GGA-PBEsol gives Sn4PbSe5 (I4/m) (at 4 GPa) a relative volume change of -6.131 %.